DFT results

compound & symmetry & system & functional & lowest optical phonon at the zone centre (negative if imaginary) [cm⁻¹] \\
\hline
monoclinic SnPtS₂Se₂ & C2/m, No. 12 & [001] axis strained uniaxially by -0.8% & r2SCAN+D3(BJ) & 87.44 \\